DFT (LDA) gives InGaN2 (P-4m2) (+0.5% biaxial strain in the (001) plane) a minimum optical phonon frequency ω_min at the Γ point (imaginary modes negative) of 147.5 cm^-1. DFT-PBE gives Na2BiPO6 (R-3) (remark: doubtful) a harmonic mean of the directional hole effective masses of 5.463 m_0. DFT-PBEsol gives SrCaTe2 (P4/mmm) a harmonic mean of the directional hole effective masses of 0.312 m_0, a modulus of rigidity (Hill average) of 23.31 GPa, an E_Hill of 58.03 GPa, an elastic constant C11 of 67.34 GPa and an elastic constant C12 of 34.58 GPa. DFT-PBE gives a sheet of Co2Cl3Br3 a minimum optical phonon frequency ω_min at the Γ point (imaginary modes negative) of 86.95 cm^-1.